* Th₃Tc₂Ge₃ (space group Cmcm): r²SCAN, from the Fermi surface mean plasma frequency 1.65 eV
* LiPd₂Si (space group Fm-3m): r²SCAN, from the Fermi surface mean plasma frequency 7.73 eV
* D022-TiGa₃ (space group I4/mmm): r²SCAN, from the Fermi surface mean plasma frequency 4.83 eV
* La₂CI (space group P6₃/mmc): PBEsol, from the Fermi surface mean plasma frequency 2.90 eV
* NbMnGe (space group Pnma): r²SCAN, from the Fermi surface mean plasma frequency 2.59 eV
* δ-TaN (space group Fm-3m): r²SCAN, from the Fermi surface mean plasma frequency 10.51 eV
* Lu2IrSiTe (space group R3m): r²SCAN, from the Fermi surface mean plasma frequency 3.40 eV
* Sr₂Ni₅Ge₃ (space group R-3m): r²SCAN+rVV10, from the Fermi surface mean plasma frequency 4.85 eV
* Mn₂RhPd (space group Fm-3m): r²SCAN, from the Fermi surface mean plasma frequency 4.65 eV
* Mn₃GeH (space group Pm-3m): r²SCAN, from the Fermi surface mean plasma frequency 3.08 eV
* Nb₅Ni₄P₄ (space group I4/m): r²SCAN+rVV10, from the Fermi surface mean plasma frequency 2.42 eV
* SrInN (space group P4/nmm): PBEsol, from the Fermi surface mean plasma frequency 3.77 eV